intermetallic CaCo$_{2}$Ga$_{2}$ in P4/nmm
functional: DFT-r2SCAN
electric field gradient (EFG) V$_{zz}$ at calcium nuclei: 0.22 ×10²¹ V/m²
calcium electric field gradient (EFG) asymmetry parameter: 0.00
magnitude of e²qQ/h at the Ca site: 0.222 MHz
highest pure quadrupole resonance frequency of calcium: 0.048 MHz

francium yttrium selenide (FrYSe$_{2}$) in R$\bar{3}$m
functional: r²SCAN+rVV10
electric field gradient (EFG) V$_{zz}$ at francium nuclei: -39.0 ×10²¹ V/m²
francium electric field gradient (EFG) asymmetry parameter: 0.00
electric field gradient (EFG) V$_{zz}$ at yttrium nuclei: 1.60 ×10²¹ V/m²
yttrium electric field gradient (EFG) asymmetry parameter: 0.00
electric field gradient (EFG) V$_{zz}$ at selenium nuclei: -0.35 ×10²¹ V/m²
selenium electric field gradient (EFG) asymmetry parameter: 0.00